DFT results

## AgScInAl [Pmmm], +1.5% uniaxial strain along [010]
r2SCAN results
electronic density of states near the Fermi level (within about 0.2 eV): 0.497 states/eV per atom
Fermi-surface average of vF: 6.466 10⁵ m/s
E(ε) − E(0): 1.401 meV atom⁻¹
σ (uniaxial, tension positive): 1.618 GPa

## FeCoGa [P3m1]
PET-OMat-S (machine-learned potential) results
elastic constant C44: 66.89 GPa
Voigt-Reuss-Hill Poisson ratio ν_VRH: 0.304
polycrystalline longitudinal sound velocity: 5.515 km s⁻¹
polycrystalline shear wave velocity: 2.929 km s⁻¹
ΘD (elastic): 428.1 K